Simulation summary

| Compound | Symmetry | Case | Method | Remark | Result |
|---|---|---|---|---|---|
| InGaZnO<sub>4</sub> | P2/m, No. 10 | Os replacing Ga (OsGa), Ga and Zn ordered in rows, charge +2, spin 1/2, about Cs symmetry, nucleus: O with 1 Os at 1.82 Å, 1 Ga at 2.01 Å and 1 Zn at 2.15 Å, 1.82 Å from the atom with the most spin, mean of 2 alike | r2SCAN on HSE06 geometries | in a test radical the isotropic part was over 25% off the all-electron value | ¹⁷O isotropic hyperfine coupling constant -15.2 MHz; ¹⁷O anisotropic HFCC A<sub>aniso</sub> (A∥ = A<sub>iso</sub> + 2A_aniso) -19.0 MHz |
| HfZrO<sub>4</sub> | Pc, No. 7 | H–F defect pair (H<sub>i</sub>–F<sub>O</sub>), polar orthorhombic phase, Hf and Zr in alternate (001) planes, charge -1, spin 1/2, on the O site with 1 Hf and 2 Zr at a mean 2.11 Å, about C1 symmetry, nucleus: O with 2 Zr at 2.06 to 2.17 Å and 1 Hf at 2.11 Å, 3.71 Å from the atom with the most spin | DD-PBE0 on HSE06 geometries | this charge is never the stable one | ¹⁷O isotropic hyperfine coupling constant -2.85 MHz; ¹⁷O anisotropic HFCC A<sub>aniso</sub> (A∥ = A<sub>iso</sub> + 2A_aniso) -3.21 MHz; ¹⁷O quadrupolar coupling constant C<sub>Q</sub> 1.52 MHz; ∫(ρ↑ − ρ↓) dV over the atom's Voronoi cell 0.040 electrons |
| α-quartz SiO2 | P3221 | Al on Si's site next to Ge on Si's site, charge 0, spin 1/2, about C1 symmetry, nucleus: O with 1 Ge at 1.80 Å and 1 Al at 1.84 Å, with the most spin | r2SCAN on HSE06 geometries | HSE06, which gave the structure, may spread the hole too far; in a test radical the isotropic part was over 25% off the all-electron value | ¹⁷O isotropic hyperfine coupling constant -68.2 MHz; ¹⁷O anisotropic HFCC A<sub>aniso</sub> (A∥ = A<sub>iso</sub> + 2A_aniso) -91.7 MHz |
| baddeleyite-type HfO<sub>2</sub> | - | missing Hf atom (VHf), charge -3, spin 1/2, about C1 symmetry, nucleus: O with 4 Hf at 2.17 to 2.29 Å and 1 O at 2.20 Å, 2.2 Å from the atom with the most spin | HSE | this charge is never the stable one | ¹⁷O isotropic hyperfine coupling constant -59.0 MHz; ¹⁷O anisotropic HFCC A<sub>aniso</sub> (A∥ = A<sub>iso</sub> + 2A_aniso) -33.0 MHz; ¹⁷O quadrupolar coupling constant C<sub>Q</sub> -2.87 MHz; nuclear quadrupole coupling asymmetry η 0.17; ∫(ρ↑ − ρ↓) dV over the atom's Voronoi cell 0.195 electrons; s-projected spin magnetization within the atom's PAW sphere 0.008 electrons |